DFT results

formula  space group  case  method  result
CuV2S4  Fd-3m  at 1.5 GPa  SevenNet-l3i5 (machine-learned potential)  cell volume per atom 16.9 Å³/atom
SrGaGeH  P3m1  biaxially strained by +2% in the (10$\bar{1}$0) plane, cell otherwise fixed  PBEsol  lowest optical phonon frequency at Γ (imaginary shown as negative) 107.1 cm⁻¹